| formula | case | theory | remark | result |
|---|---|---|---|---|
| α-Ga2O3 | Mg dopant on a Ga site, +1 charge state, 1 × 10²⁰ defects per cm³, excluding scattering by free carriers, isotropic average | PBEsol (partly with r2SCAN force constants) + T-matrix and Boltzmann transport | the same calculation in r2SCAN missed its lab check on dopants that give free carriers; the defect's scattering is probably a little low | lattice thermal conductivity at 200 K 20.5 W/(m K); lattice thermal conductivity at 400 K 9.79 W/(m K); lattice thermal conductivity at 600 K 6.62 W/(m K) |
| H-terminated Ge(100)-(2×1) (one H per dimer atom) | Cl atom (in Cl5Si2; bonded to Si; one of 5 alike) of the adsorbed product of the step Ge-H* + Si2Cl6 → Ge-Si(SiCl3)Cl2* + HCl (SiCl3 = trichlorosilyl), adsorbed at an areal density of 0.78/nm² | r2SCAN+rVV10 | the product may have lower forms | bond length Cl-Si 2.03 Å; height above the adsorbate-free surface's top heavy atom 5.7 Å |